First-principles data

formula, functional, remark, result
"CdGeAs2(100) [I-42d] covered by ZnSnAs2(100) [I-42d], coincidence cell 3", r2SCAN+rVV10, not checked against measurements, valence offset (film less substrate) 0.05 eV; conduction offset (film less substrate) 0.21 eV
MoS2(0001) [R3m] covered by AgAlSe2(103) [I-42d], r2SCAN+rVV10 with HSE06 band edges, -, valence offset (film less substrate) -0.44 eV; conduction offset (film less substrate) 0.47 eV
I-42d ZnGeP2(110) on I-42d CuGaSe2(110), r2SCAN+rVV10 with dielectric-dependent hybrid r2SCAN band edges, not checked against measurements, valence offset (film less substrate) -0.11 eV; conduction offset (film less substrate) 0.45 eV
LaCuO2(01-12) [R-3m] covered by PdSe(001) [P42/mbc], r2SCAN+rVV10 with HSE06 band edges, -, valence offset (film less substrate) 0.73 eV; conduction offset (film less substrate) -2.18 eV
R-3m NaScO2(10-14) on C2/c Y2SiO5(10-1), r2SCAN+rVV10 with HSE06 band edges, -, valence offset (film less substrate) 0.74 eV; conduction offset (film less substrate) -0.03 eV
V2O5(001) [P21/m] covered by AlN(0001)A [P63mc], r2SCAN+rVV10 with HSE06 band edges, -, valence offset (film less substrate) -0.04 eV; conduction offset (film less substrate) 2.77 eV
Rh2S3(100) [Pbcn] covered by Cu2CdSnTe4(001) [I-42m], r2SCAN+rVV10 with HSE06 band edges, -, valence offset (film less substrate) 0.07 eV; conduction offset (film less substrate) -0.57 eV
F-43m ZnS(100) on Fm-3m BaSe(100), r2SCAN+rVV10 with HSE06 band edges, -, valence offset (film less substrate) 0.13 eV; conduction offset (film less substrate) 0.86 eV
"F-43m CdS(110) on P-4m2 AlGaAs2(112) [zincblende (110)], fit 2", r2SCAN+rVV10 with HSE06 band edges, not checked against measurements, valence offset (film less substrate) -1.24 eV; conduction offset (film less substrate) -0.88 eV
ZnTe(100) [F-43m] covered by ScN(100) [Fm-3m], r2SCAN+rVV10 with HSE06 band edges, -, valence offset (film less substrate) 0.06 eV; conduction offset (film less substrate) -1.06 eV
"I-42d CuAlTe2(001) on F-43m InP(100), fit 2", r2SCAN+rVV10 with HSE06 band edges, not checked against measurements, valence offset (film less substrate) 0.72 eV; conduction offset (film less substrate) 1.45 eV
LaScO3(001) [Pnma] covered by TiCoSb(110) [F-43m], r2SCAN+rVV10 with HSE06 band edges, -, valence offset (film less substrate) 3.19 eV; conduction offset (film less substrate) -1.25 eV
PbSe(111) [Fm-3m] covered by Si3N4(10-10) [P31c], r2SCAN+rVV10 with HSE06 band edges, -, valence offset (film less substrate) -1.66 eV
Ge(110) [Fd-3m] covered by SnO2(100) [P42/mnm], r2SCAN+rVV10 with HSE06 band edges, -, valence offset (film less substrate) -3.31 eV; conduction offset (film less substrate) -1.13 eV
P-3m1 SrMg2N2(0001) on P61 In2Se3(10-10), r2SCAN+rVV10 with HSE06 band edges, -, valence offset (film less substrate) 0.35 eV; conduction offset (film less substrate) 1.43 eV
GeSb2Te4(0001) [R-3m] covered by Bi2O3(010) [P21/c], r2SCAN+rVV10 with HSE06 band edges, -, valence offset (film less substrate) -1.29 eV